## triclinic BaK2O12Pu3 (No. 2)
r2SCAN shifted to the HSE06 gap results
refractive index at long wavelengths: 2.06
electronic permittivity: 4.23
refractive index at 589 nm: 2.17
birefringence at long wavelengths: 0.087
birefringence at 589 nm: 0.185
Abbe number: 8.9